Fe1 Ni1 Sb2 Zr2 (space group R3m) by r2SCAN meta-GGA => mean atomic volume 18.9 Å³ per atom
Cd3 Mg1 Sr3 (space group C2/m) by r2SCAN+rVV10 => mass density 4.48 g/cm3, decomposition energy (negative if stable) 26 meV/atom, cohesion energy 1.93 eV atom⁻¹, N(EF) 0.81 per eV per atom
B6 Ca1 Fe2 (space group Immm) by r2SCAN meta-GGA => mass density 4.49 g/cm3, decomposition energy (negative if stable) 43 meV/atom, cohesion energy 5.75 eV atom⁻¹, N(EF) 0.17 per eV per atom
Cu3 S3 Tl1(211) slab (space group Pm-3n) by r2SCAN meta-GGA => WF 5.34 eV
Li2ZrO3 (space group C2/m) by r2SCAN meta-GGA => formation enthalpy -2.92 eV atom⁻¹; vs experimental value: Li2ZrO3 (C2/c): formation enthalpy = -1757.3 kJ/mol, or -3.0355 eV/atom (298 K)
low-temperature Li3AsO4, neutral O vacancy, at the O-rich extreme by PBE0 => energy of formation 3.35 eV
In1 La24 O48 Ti7 (space group P1) by HSE06 hybrid DFT => formation enthalpy -3.38 eV atom⁻¹
As1 O5 V1 (space group P21/c) by r2SCAN meta-GGA => formation enthalpy -1.85 eV atom⁻¹